First-principles data

formula  space group  method  wavenumber of the lowest-lying optical phonon at the Brillouin zone centre (negative if imaginary) [cm-1]
TaFeNi2  P4/mmm  EAM (force field)  150.8
CuAsN2  I-42d  DFT (PBEsol)  94.50